| crystal | space group | system | functional | remark | result |
|---|---|---|---|---|---|
| Hf6Zr2CN7 | Pmmm | - | DFT-HSE06 | - | density of states within about 0.4 eV of the Fermi level 0.231 states/eV per atom |
| Pt2In3 | P-3m1 | Ir dopant on an In site (Ir_In) (6-fold site), 1 in 18 | DFT-PBEsol | - | density of states within about 0.4 eV of the Fermi level 0.352 states/eV per atom |
| Ba3FeBi2O9 | P-3m1 | neutral O-site vacancy (V_O) (next to 1 Fe), 30-atom cell | MS0 | - | density of states within about 0.4 eV of the Fermi level 0.079 states/eV per atom; spin polarisation near the Fermi level 11.35 %; net spin moment of the cell 5.956 μB; largest spin moment on one atom 3.203 μB |
| CaScAu4Al2 | R-3m | neutral Sc-on-Ca antisite, 32-atom cell | DFT-HSE06 | - | density of states within about 0.4 eV of the Fermi level 0.335 states/eV per atom |
| InGa4PN3Sb | Cm | - | DFT-r2SCAN | doubtful | density of states within about 0.4 eV of the Fermi level 0.105 states/eV per atom |
| ordered Hf0.5Zr0.5V2 | F-43m | Ti dopant on a Hf site (Ti_Hf), 1 in 4 | r2SCAN+SOC | - | density of states within about 0.4 eV of the Fermi level 1.930 states/eV per atom |
| Sr2AgCu3P4 | C222 | Ni dopant on a Cu site (Ni_Cu) (5-fold site), 1 in 9 | r2SCAN+rVV10 | - | density of states within about 0.4 eV of the Fermi level 0.341 states/eV per atom |
| G-phase MnAl12 | - | Cr dopant on an Al site (Cr_Al), 1 in 24 | DFT-r2SCAN | doubtful: the cells may be in different spin or electronic states, so their differences needn't come from the stated change | density of states within about 0.4 eV of the Fermi level 0.344 states/eV per atom; net spin moment of the cell 3.664 μB |